Computed values

Q: What does HSE give for trigonal Zr₄CSb₂As [P3̄m1] (remark: doubtful: it includes the strain energy of another functional's geometry)?
A: The energy of formation is -0.96 eV per atom.

Task: estimate the rVV10 result for trigonal TaZrHfSe₆ [P3m1].
Answer: density of states within about 0.4 eV of the Fermi level 0.309 states/eV per atom